Crystal & System & Method & Remark & Total electron ionization cross section at 10 eV [Å²] & Total electron ionization cross section at 12 eV [Å²] & Total electron ionization cross section at 15 eV [Å²] & Total electron ionization cross section at 20 eV [Å²] & Total electron ionization cross section at 30 eV [Å²] & Total electron ionization cross section at 50 eV [Å²] \\
\hline
gaseous SiH(NH2)3 & name: triaminosilane & binary-encounter-Bethe (BEB) theory on G0W0 levels//ωB97X-D3(BJ) & not checked against measurements & 0.0664 & 0.695 & 1.98 & 4.53 & 8.29 & 11.4 \\
gaseous CF2Br & name: bromodifluoromethyl radical & binary-encounter-Bethe (BEB) theory on G0W0 levels//ωB97X-D3(BJ) & not checked against measurements & 0.00336 & 0.121 & 0.852 & 2.23 & 4.63 & 6.89 \\
gaseous MgCp(iPr) & name: (cyclopentadienyl)(isopropyl)magnesium & binary-encounter-Bethe (BEB) theory on G0W0 levels//ωB97X-D3(BJ) & not checked against measurements & 0.809 & 2.10 & 4.90 & 10.4 & 18.0 & 23.6 \\
gaseous TiI2 & name: titanium diiodide & binary-encounter-Bethe (BEB) theory on Hartree-Fock orbitals with an ωB97M-V threshold & not checked against measurements & 0.145 & 1.79 & 4.82 & 8.50 & 12.3 & 14.2 \\